Crystal  Space group  Case  Theory  Remark  Result
In2AlPTe3  Cm, No. 8  -  LDA  -  energy of formation -0.32 eV/atom
CaPtP  P-6m2  -  PET-OMat-S (machine-learned potential)  -  volume 20.3 Å³/atom
CdHgZn4Se2Te4  C2, No. 5  -  PBEsol  -  bulk modulus 51 GPa
ordered Mg0.2Hg0.6Zn0.2Te  R3m, No. 160  -  MS0  doubtful: it includes the strain energy of another functional's geometry  energy of formation -0.42 eV/atom
K3HF2  P-3m1, No. 164  -  HSE06  doubtful: it includes the strain energy of another functional's geometry  energy of formation -1.93 eV/atom
CaLiP  P63/mmc  -  GW (G0W0 from r2SCAN)  -  calculated band gap 2.59 eV
NbRhPb  F-43m, No. 216  -  HSE06  -  mean electron mass 0.25 m_e
SrMgCu2Cd2  P-3m1, No. 164  -  PBEsol  without LO-TO splitting  top optical phonon 214 cm-1
CuPt-type In0.5Al0.5P  -  at 6 GPa  PET-OMat-S (machine-learned potential)  -  volume 21.8 Å³/atom
LaRhGe  P-6m2, No. 187  -  r²SCAN  -  density 7.747 g/cm³; mean distance to the nearest neighbour 2.732 Å; lattice constant a 4.274 Å; lattice constant c 4.260 Å; mean distance from the Rh site to its 3 nearest neighbours 2.468 Å
Y2CoSn3  Cm, No. 8  -  LDA  -  density of states within about 0.2 eV of the Fermi level 0.620 states/eV per atom
YScCu2O4  P-3m1, No. 164  -  PBEsol  -  elastic constant C33 331.8 GPa; elastic constant C44 15.65 GPa; Poisson's ratio (Hill average) 0.371; longitudinal speed of sound in a polycrystal 6.187 km/s; transverse speed of sound in a polycrystal 2.800 km/s; elastic Debye temperature 391.7 K